DFT results

molybdenum monoboride (I4₁/amd) by TASK (remark: not checked against measurements) -> Fermi surface area summed over both spins 29.3 Å⁻², mean Fermi velocity 6.90 ×10⁵ m/s, density of states at the Fermi level 0.288 states/(eV atom)